First-principles data

formula	space group	system	experiment	functional	remark	result
HfSSe	C2/m	-	-	DFT-LDA	-	calculated bandgap 0.33 eV
ZnBe3O4	I-42m, tetragonal	neutral Zn-site vacancy (VZn), under +0.5% of biaxial strain in the (001) plane, 32-atom cell	-	SCAN	-	calculated width of the largest electronic gap close to E_F 3.782 eV; calculated energy gap between occupied and unoccupied states 0.875 eV
AlPt2Mg	P21, monoclinic	-	-	rev-vdW-DF2	-	D(E) averaged from about 0.2 eV below to about 0.2 eV above E_F 0.404 states/eV per atom
ordered W0.8Mo0.2N	Amm2, orthorhombic	Zr incorporated on the W sublattice (ZrW) (site 3 of 4), 25% Zr	-	DFT (r2SCAN)	-	a 2.884 Å; b-axis length 2.892 Å; c 25.20 Å; mean dopant–neighbour distance over the 6 closest atoms 2.278 Å; relative change in mean atomic volume 3.383 %
PbInI3	Cmcm, orthorhombic	-	-	DFT (PBE)	-	mass per unit volume 5.430 g/cm3; average nearest-neighbour interatomic distance 3.301 Å; a 4.682 Å; b-axis length 15.38 Å; c 11.94 Å; average distance between In and its 8 nearest neighbours 3.712 Å
gamma-GaSe	-	two-dimensional crystal, 1 layer	-	r2SCAN+D3(BJ)	-	electron band mass 0.17 m₀
ZnMg2O3	P2/m, monoclinic	Li incorporated on the Zn sublattice (LiZn), 1 in 8	-	AM05	doubtful: it includes the strain energy of another functional's geometry	substitutional energy 0.34 eV
NiMnZr12Te4	P-62m, hexagonal	-	-	DFT (PBE)	-	C33 176.4 GPa; C44 69.38 GPa; max. Γ phonon freq. (computed cell) 241.5 cm^-1; excess enthalpy over a mechanical mixture of P-62m Zr6MnTe2 and P-62m Zr6NiTe2 -6.023 meV atom⁻¹
ordered SnS1.75Se0.25	R3m, rhombohedral	P incorporated on the S sublattice (PS) (site 2 of 3), 1 in 14	-	TPSS	doubtful: it includes the strain energy of another functional's geometry	substitutional energy 2.10 eV
MgAg3	-	(100) film, about 8 Å thick, with Zn for the outermost Mg	-	DFT (PBEsol)	doubtful	D(E) averaged from about 0.2 eV below to about 0.2 eV above E_F 0.341 states/eV per atom
Ga2Au	Fm-3m, cubic	Sn incorporated on the Ga sublattice (SnGa), 1 in 16	-	MACE-MPA-0 (machine-learned potential)	-	substitutional energy 0.28 eV
MnSe	R-3m, rhombohedral	Te incorporated on the Se sublattice (TeSe), 1 in 14	-	DFT (PBEsol)	doubtful	total spin moment per cell 0.000 μ_B
ordered Ge0.3Si0.7	R3m, rhombohedral	P incorporated on the Ge sublattice (PGe) (site 2 of 3), 1 in 9	-	DFT (PBE)	-	substitutional energy 0.29 eV
(110) Cd2LaCa surface	Fm-3m, cubic	8.1 Å film	-	PBE+D4	-	vacuum work function 3.15 eV
wurtzite CdSe	P63mc	(10-10) surface, 3.8 Å film	-	DFT (PBE)	-	average nearest-neighbour interatomic distance 2.610 Å; slab thickness d between the centres of the outermost atoms 1.906 Å; minimum distance between any two atoms 2.610 Å
CaI2	Pnnm, orthorhombic	-	CaI2 (P-3m1): formation enthalpy -533.5 kJ/mol (single crystal, 298 K)	DFT-LDA	doubtful: it includes the strain energy of another functional's geometry	formation energy -1.94 eV/atom
PbSi2Ge3	Cm, monoclinic	-	-	DFT (PBEsol)	doubtful: differences from other cells or methods may come from unequal k-meshes, smearings or other settings	max. Γ phonon freq. (computed cell) 390.1 cm^-1
ordered Tl3Ta0.5Nb0.5Se4	P-43m, cubic	-	-	DFT (PBE)	-	calculated bandgap 2.14 eV
(010) GaCuAsCl surface	Cc, monoclinic	7.9 Å film	-	DFT (PBE)	-	calculated smallest direct gap 1.213 eV
D022 NbAl3	I4/mmm	(100) surface, 7.6 Å film	-	DFT (PBE)	-	vacuum work function 4.08 eV
CrTi2CN2	P-3m1, trigonal	S incorporated on the C sublattice (SC), 1 in 4	-	DFT (PBEsol)	-	substitutional energy 0.61 eV
Ru2LaP2	I4/mmm, tetragonal	Sb incorporated on the P sublattice (SbP), 1 in 10	-	DFT (PBE)	doubtful: it includes the strain energy of another functional's geometry	substitutional energy 1.73 eV
In3Ni2	-	(0001) surface slab, about 11 Å thick	-	DFT (PBEsol)	-	a 4.352 Å; average nearest-neighbour interatomic distance 2.619 Å; thickness t measured between outermost atomic centres 8.945 Å
HfCdO3	R3c, rhombohedral	-	-	DFT (PBEsol)	-	formation energy -2.61 eV/atom
(11-20) ordered Mg0.5Zn0.5O surface	P3m1, trigonal	9.8 Å film	-	WC	doubtful: it includes the strain energy of another functional's geometry	surface formation energy 1.22 J/m^2
HInO2	Pmn21	(100) surface, 6.6 Å film	-	AM05	-	E_vac − E_CBM 4.88 eV
PdFe	R-3m, rhombohedral	-	-	MEAM (force field)	-	mean atomic volume 13.7 Å³/atom
SnMoS4	P-6m2	neutral Mo vacancy, 24-atom cell, from the pure elements	-	DFT-LDA	doubtful	energy of formation 6.11 eV
Al3BP4	P-43m, cubic	-	-	GFN1-xTB (tight binding)	-	mean atomic volume 19.0 Å³/atom
SrAg2Si2	I4/mmm	neutral Si interstitial, 25-atom cell, from the pure elements	-	DFT (r2SCAN)	-	energy of formation 2.86 eV
(110) B2 AlNi surface	-	8.1 Å film	-	DFT (PBE)	doubtful: it includes the strain energy of another functional's geometry	surface formation energy 1.70 J/m^2
(110) TlCsClI surface	P4mm, tetragonal	3.5 Å film	-	PET-OMat-S (machine-learned potential)	-	surface formation energy 0.09 J/m^2